Within SevenNet-l3i5 (machine-learned potential), Ca2ZrSnO6 in Pmm2 is found to have a volume of 14 Å³/atom.

Within PET-MAD-S 1.6 (machine-learned potential), WMoRuCu in Pmm2 (at 7.5 GPa) is found to have a volume of 14 Å³/atom.

Ta₂V₃W in R3̄m (-2% biaxial strain in the (11-20) plane) was studied in HSE, where its volume equals 15 Å³/atom.

Mg₂Zn₅S₇ in R3m was studied in PBEsol+D3(BJ), where its volume equals 20 Å³/atom.